First-principles data

Calculations on Sr<sub>7</sub>Cu<sub>16</sub>FeO<sub>24</sub> (space group C2, No. 5) with r2SCAN+U yield a volume of 13.0 Å³ per atom.
Calculations on CsZnBr<sub>3</sub> (space group C2/c, No. 15) with r2SCAN+rVV10 yield a volume of 33.6 Å³ per atom.